* V2CP2 (space group C2/m, no. 12): rVV10 average volume per atom 11.9 Å³ per atom
* MgCd2S3 (space group P-3m1, no. 164): r2SCAN+D3(BJ)-ATM (remark: without LO-TO splitting) ω_max(Γ) 328 cm^-1
* Nb3Mo (space group C2/m, no. 12): DFT (PBEsol) calculated energy band gap 0.00 eV
* Ga7P2Bi3Sb2 (space group R3m, no. 160): DFT (PBEsol) density of states within about 0.4 eV of the Fermi energy 0.105 states/eV per atom
* HfTiN2 (space group R-3m, no. 166): DFT (r2SCAN) calculated energy band gap 0.00 eV
* Ni4Au (space group R-3m, no. 166), pressure: 2 GPa: DFT (r2SCAN) relative change in volume ΔV/V0 -1.025 %
* MgZn4HgO6 (space group C2): BEEF-vdW (remark: doubtful: the cell and its end members may not have kept one structure) E_mix (ref. Mg5HgO6 and Zn5HgO6, both C2/m) 0.184 meV per atom
* BaNiLiGa (space group R3m, no. 160): hybrid DFT (HSE06) density of states within about 0.2 eV of the Fermi energy 0.615 states/eV per atom, average electron speed at the Fermi level 4.003 10⁵ m/s